First-principles data

Crystal  Space group  Functional  Remark  Formation enthalpy [eV/atom]
indium manganese zirconium sulfide In2MnZr2S6  C2/m, No. 12  r2SCAN+rVV10  not the ground state; doubtful: it includes the strain energy of another functional's geometry  -1.33
Al2Si2P3Br3  P31m, No. 157  DFT (r2SCAN)  doubtful: it includes the strain energy of another functional's geometry  -0.51